Computed values

HfSnSi$_2$O$_8$ (space group Immm) / HSEsol (remark: doubtful: it includes the strain energy of another functional's geometry) / excess enthalpy over a mechanical mixture of Cmmm SnSiO$_4$ and Cmmm HfSiO$_4$: 7.294 meV atom⁻¹